First-principles data

[r2SCAN meta-GGA] Si at the Σ19 (116)[1-10] symmetric tilt grain boundary in bcc W, substituting on the most open W site, one solute atom per 0.62 nm² (remark: this method missed its lab check): segregation energy ΔE_seg from a bulk W substitutional site (negative if bound) = -0.30 eV